Calculated properties

Crystal & Space group & Functional & Formation energy from the elements [eV/atom] \\
\hline
monoclinic GaCoMn$_2$Sc$_2$ & C2/m, monoclinic & r2SCAN & -0.3 \\